Simulation summary

r²SCAN gives AuIrMg$_4$Ru$_2$ in C2/m, no. 12 a lattice constant a of 7.658 Å, a lattice constant b of 4.421 Å, a lattice constant c of 7.656 Å, a density of 9.364 g/cm³, a mean distance to the nearest neighbour of 2.664 Å and a mean distance from Ru to its 8 nearest neighbours of 2.709 Å.
r²SCAN gives a neutral U vacancy in U3As4 in I-43d (28-atom cell) a density of states within about 0.4 eV of the Fermi level of 0.906 states/eV per atom, a spin polarisation near the Fermi level of 66.09 %, a net spin moment of the cell of 18.58 μB and a largest spin moment on one atom of 1.958 μB.